Calculations on a Cl$_{N}$ center in ordered In$_{0.125}$Al$_{0.875}$N (Cm, monoclinic) (an ordered alloy, on the 2a site with 4 Al neighbours at a mean 1.94 Å) with r2SCAN (remark: a lower state may be missing) yield an unpaired electron count at charge +2 of 0.0 and an unpaired electron count at charge +1 of 1.

Calculations on a S$_{O}$ center in bromellite (beryllium oxide) with r2SCAN yield an unpaired electron count at charge +4 of 0.0, an unpaired electron count at charge +3 of 1, an unpaired electron count at charge +2 of 0.0, an unpaired electron count at charge +1 of 1, an unpaired electron count at charge 0 of 0.0 and an unpaired electron count at charge -2 of 0.0.

With r2SCAN, we obtain for Sn on Mg's site in rutile MgF2 (P42/mnm) an unpaired electron count at charge +2 of 0.0, an unpaired electron count at charge +1 of 1, an unpaired electron count at charge 0 of 0.0, an unpaired electron count at charge -1 of 1, a m$_{loc}$(Sn), q = +1, PAW-sphere projection of 0.46 μB and a m$_{loc}$(Sn), q = -1, PAW-sphere projection of 0.35 μB.

With r²SCAN+rVV10, we obtain for a Mg$_{i}$ center in monoclinic arsenic triselenide (remark: a lower state may be missing) an unpaired electron count at charge +2 of 0.0, an unpaired electron count at charge +1 of 1, an unpaired electron count at charge 0 of 0.0 and a m$_{loc}$(Mg), q = +1, PAW-sphere projection of 0.00 μB.